LDA gives ZnTe (P63/mmc) a calculated E_g of 0.00 eV. As measured, ZnTe (cubic, F-43m) has a band gap of 2.26 eV (300 K). rSCAN gives SrMg6As2 (P4/mmm) (pressure: 3 GPa) a calculated E_g of 0.00 eV.